Calculated properties

Task: estimate the r2SCANh result for InGa28Al3O48 in P1.
Answer: calculated band-gap energy (incl. SOC) 4.11 eV, crystal density 5.82 g/cm³ and energy relative to competing phases 7 meV per atom

Q: What does HSE06 give for Y36WMo5O72 in P-1?
A: The calculated band-gap energy (incl. SOC) is 3.64 eV.

Q: What does HSE06 give for Bi15Mg32TaO72 in P3, trigonal?
A: The calculated band-gap energy (incl. SOC) is 2.95 eV.

Task: estimate the r2SCANh result for Sr16GaRh7Ta8O48 in I4/m, tetragonal.
Answer: calculated band-gap energy (incl. SOC) 2.58 eV, crystal density 7.38 g/cm³ and energy relative to competing phases 0 meV per atom

Task: estimate the r2SCANh result for Cu8SnGe7O8N8 in Cm, monoclinic.
Answer: calculated band-gap energy (incl. SOC) 1.82 eV, crystal density 5.29 g/cm³ and energy relative to competing phases 118 meV per atom

Task: estimate the r2SCANh result for Mg16W7MoO40 in Fmm2, orthorhombic.
Answer: calculated band-gap energy (incl. SOC) 3.38 eV, crystal density 5.28 g/cm³ and energy relative to competing phases 78 meV per atom

Task: estimate the r2SCANh result for Lu12Sb3AsO28 in C2/m, monoclinic.
Answer: calculated band-gap energy (incl. SOC) 4.50 eV, crystal density 9.14 g/cm³ and energy relative to competing phases 7 meV per atom

Task: estimate the HSE06 result for Na24Er7InBr48 in P-1, triclinic (remark: 4f levels left out).
Answer: calculated band-gap energy (incl. SOC) 4.08 eV

Task: estimate the HSEsol result for MgCd7O8 in Cm, monoclinic.
Answer: calculated band-gap energy (incl. SOC) 1.34 eV, crystal density 6.41 g/cm³ and energy relative to competing phases 69 meV per atom

Task: estimate the r2SCANh result for Ga16Ge7SiS8 in I-4, tetragonal.
Answer: calculated band-gap energy (incl. SOC) 1.77 eV, crystal density 4.53 g/cm³ and energy relative to competing phases 14 meV per atom

Q: What does r2SCANh give for Ag40ScSb7S32 in Cm, monoclinic?
A: The calculated band-gap energy (incl. SOC) is 1.48 eV, the crystal density is 6.07 g/cm³ and the energy relative to competing phases is 27 meV per atom.

Task: estimate the B3LYP result for CdZn15Be16Se32 in I-4, tetragonal.
Answer: calculated band-gap energy (incl. SOC) 3.51 eV, crystal density 4.70 g/cm³ and energy relative to competing phases 21 meV per atom

Q: What does r2SCANh give for CaZn7Ge8Te8O48 in P312, trigonal?
A: The calculated band-gap energy (incl. SOC) is 3.94 eV, the crystal density is 6.08 g/cm³ and the energy relative to competing phases is 16 meV per atom.

Task: estimate the r2SCANh result for Y17Ir6SbO36 in P1, triclinic.
Answer: calculated band-gap energy (incl. SOC) 3.06 eV, crystal density 6.94 g/cm³ and energy relative to competing phases 104 meV per atom

Task: estimate the B3LYP result for Pb8Ti15SiO48 in Cm, monoclinic.
Answer: calculated band-gap energy (incl. SOC) 2.46 eV, crystal density 6.03 g/cm³ and energy relative to competing phases 69 meV per atom

Q: What does HSEsol give for Bi24SnGeO40 in P23, cubic?
A: The calculated band-gap energy (incl. SOC) is 3.22 eV, the crystal density is 9.40 g/cm³ and the energy relative to competing phases is 9 meV per atom.

Q: What does r2SCANh give for Be8Cd7PbSn16P32 in P-4, tetragonal?
A: The calculated band-gap energy (incl. SOC) is 0.49 eV, the crystal density is 4.53 g/cm³ and the energy relative to competing phases is 55 meV per atom.

Q: What does HSE06 give for Ba5SnTa36O96 in C2, monoclinic?
A: The calculated band-gap energy (incl. SOC) is 3.27 eV.

Task: estimate the HSEsol result for Ba7CaAs16S32 in P1, triclinic.
Answer: calculated band-gap energy (incl. SOC) 2.69 eV, crystal density 3.68 g/cm³ and energy relative to competing phases 59 meV per atom

Q: What does r2SCANh give for Cu24TaP7Se16S16 in Cm?
A: The calculated band-gap energy (incl. SOC) is 1.60 eV, the crystal density is 5.07 g/cm³ and the energy relative to competing phases is 37 meV per atom.

Q: What does HSE06 give for HoBi7Zn16V8O48 in P1, triclinic (remark: 4f levels left out)?
A: The calculated band-gap energy (incl. SOC) is 4.03 eV.

Q: What does r2SCANh give for Mg16Zn8PoSe15S8 in P1, triclinic?
A: The calculated band-gap energy (incl. SOC) is 3.06 eV, the crystal density is 3.67 g/cm³ and the energy relative to competing phases is 42 meV per atom.

Q: What does r2SCANh give for Hf8Sn7O28(CO4) in Fmmm, orthorhombic?
A: The calculated band-gap energy (incl. SOC) is 3.55 eV, the crystal density is 8.00 g/cm³ and the energy relative to competing phases is 239 meV per atom.

Q: What does r2SCANh give for YSc15Mo8O48 in Fmm2, orthorhombic?
A: The calculated band-gap energy (incl. SOC) is 2.92 eV, the crystal density is 4.53 g/cm³ and the energy relative to competing phases is 65 meV per atom.